DFT (r2SCAN) run on Ga₂Al₃NAs₄ (R3m, no. 160) finished: cell volume per atom = 20.1 Å^3/atom